Computed values

Formula & Symmetry & Case & Functional & Remark & Result \\
\hline
TaO(PO₄) & Pnma & F-for-O substitution & the study of a defect in HSE06 (with r2SCAN's lattice and size correction) & - & dopant donor level below the conduction-band bottom, by HSE06 0.25 eV; defect's deepest level by HSE06, from the nearer band edge 0.25 eV \\
olivine Mg₂SiO₄ & - & Sc-for-Mg substitution & the study of a defect in HSE06 (with r2SCAN's lattice and size correction) & - & dopant donor level below the conduction-band bottom, by HSE06 0.70 eV; defect's acceptor level by HSE06, above the valence-band top 6.67 eV; defect's deepest level by HSE06, from the nearer band edge 0.70 eV \\
Cs₃KNa₈(BO₃)₄ & Pmm2 & F-for-O substitution & the study of a defect in HSE06 (on r2SCAN's structures) & - & dopant donor level below the conduction-band bottom, by HSE06 0.61 eV; defect's acceptor level by HSE06, above the valence-band top 4.49 eV; defect's deepest level by HSE06, from the nearer band edge 0.61 eV \\
DyHoErYO₆ & Ibca & F-for-O substitution & the study of a defect in HSE06 (on r2SCAN's structures) & 4f levels left out & dopant donor level below the conduction-band bottom, by HSE06 0.43 eV; defect's deepest level by HSE06, from the nearer band edge 0.43 eV \\
Rb₂W₂O₇ & P1̄ & F-for-O substitution & the study of a defect in HSE06 (with r2SCAN's lattice and size correction) & - & dopant donor level below the conduction-band bottom, by HSE06 2.03 eV; defect's acceptor level by HSE06, above the valence-band top 4.70 eV; defect's deepest level by HSE06, from the nearer band edge 2.03 eV \\
ordered Na₀.₁₂₅Li₁.₈₇₅O & F4̄3m & Mg-for-Li substitution & the study of a defect in HSE06 (on r2SCAN's structures) & - & dopant donor level below the conduction-band bottom, by HSE06 0.51 eV; defect's deepest level by HSE06, from the nearer band edge 0.51 eV \\
Al2S3 & Cc & Cl on S's site & the study of a defect in HSE06 (with r2SCAN's lattice and size correction) & - & dopant donor level below the conduction-band bottom, by HSE06 1.27 eV; defect's acceptor level by HSE06, above the valence-band top 2.72 eV; defect's deepest level by HSE06, from the nearer band edge 1.27 eV \\
ZnBeO2 & Pna21 & F on O's site & a hydrogen-like model (on r2SCAN's band mass) & a hydrogen-like estimate & dopant donor level below the conduction-band bottom, by HSE06 0.08 eV; defect's deepest level by HSE06, from the nearer band edge 0.08 eV \\
PbBe₂(PO₄)₂ & P2₁/c & F-for-O substitution & the study of a defect in HSE06 (on r2SCAN's structures) & - & dopant donor level below the conduction-band bottom, by HSE06 1.68 eV; defect's acceptor level by HSE06, above the valence-band top 4.51 eV; defect's deepest level by HSE06, from the nearer band edge 1.68 eV \\
Li3AlO3 & C2221 & F on O's site & the study of a defect in HSE06 (on r2SCAN's structures) & - & dopant donor level below the conduction-band bottom, by HSE06 0.78 eV \\
AgGa(CO₃)₂ & R3̄ & Cd-for-Ag substitution & the study of a defect in HSE06 (on r2SCAN+rVV10's structures) & - & dopant donor level below the conduction-band bottom, by HSE06 0.68 eV; defect's acceptor level by HSE06, above the valence-band top 4.42 eV; defect's deepest level by HSE06, from the nearer band edge 0.68 eV \\
Li₂Be₂O₃ & P4₃2₁2 & F-for-O substitution & the study of a defect in HSE06 (with r2SCAN's lattice and size correction) & - & dopant donor level below the conduction-band bottom, by HSE06 1.27 eV; defect's acceptor level by HSE06, above the valence-band top 6.48 eV; defect's deepest level by HSE06, from the nearer band edge 1.27 eV \\
Na15Mg4Al7Sn4O30 & C2 & F on O's site & a hydrogen-like model (on r2SCAN's band mass) & a hydrogen-like estimate & dopant donor level below the conduction-band bottom, by HSE06 0.08 eV; defect's deepest level by HSE06, from the nearer band edge 0.08 eV \\
BiB3O6 & Pca21 & F on O's site & the study of a defect in HSE06 (with r2SCAN's lattice and size correction) & - & dopant donor level below the conduction-band bottom, by HSE06 0.80 eV; defect's acceptor level by HSE06, above the valence-band top 4.87 eV; defect's deepest level by HSE06, from the nearer band edge 0.80 eV \\
Na₂MoO₄ & Fd3̄m & Tc-for-Mo substitution & the study of a defect in HSE06 (with r2SCAN+rVV10's lattice and size correction) & - & dopant donor level below the conduction-band bottom, by HSE06 2.94 eV; defect's acceptor level by HSE06, above the valence-band top 4.88 eV; defect's deepest level by HSE06, from the nearer band edge 2.94 eV \\
RbF & P63/mmc & Ba on Rb's site & a hydrogen-like model (on r2SCAN+rVV10's band mass) & a hydrogen-like estimate & dopant donor level below the conduction-band bottom, by HSE06 0.21 eV; defect's deepest level by HSE06, from the nearer band edge 0.21 eV \\
ordered Na₀.₄Li₁.₆O & I4/mmm & Mg-for-Li substitution & the study of a defect in HSE06 (on r2SCAN's structures) & - & dopant donor level below the conduction-band bottom, by HSE06 0.32 eV; defect's acceptor level by HSE06, above the valence-band top 5.86 eV; defect's deepest level by HSE06, from the nearer band edge 0.32 eV \\
DyYGaAlO6 & P-1 & F on O's site & the study of a defect in HSE06 (on r2SCAN's structures) & 4f levels left out & dopant donor level below the conduction-band bottom, by HSE06 1.19 eV; defect's acceptor level by HSE06, above the valence-band top 5.68 eV; defect's deepest level by HSE06, from the nearer band edge 1.19 eV \\
Zn₃As₂O₆ & Pbam & In-for-Zn substitution & the study of a defect in HSE06 (on r2SCAN's structures) & - & dopant donor level below the conduction-band bottom, by HSE06 1.77 eV; defect's acceptor level by HSE06, above the valence-band top 3.04 eV; defect's deepest level by HSE06, from the nearer band edge 1.77 eV \\
Li₂AlF₅ & Cmcm & Mg-for-Li substitution & the study of a defect in HSE06 (with r2SCAN's lattice and size correction) & - & dopant donor level below the conduction-band bottom, by HSE06 1.47 eV; defect's acceptor level by HSE06, above the valence-band top 8.56 eV; defect's deepest level by HSE06, from the nearer band edge 1.47 eV \\
ScWO₄Cl & P4/nmm & F-for-O substitution & the study of a defect in HSE06 (on r2SCAN's structures) & - & dopant donor level below the conduction-band bottom, by HSE06 0.90 eV; defect's deepest level by HSE06, from the nearer band edge 0.90 eV \\